Simulation summary

Cu17SiP9 (space group I-4m2), (100) surface / DFT (r2SCAN) / surface energy 0.93 J/m²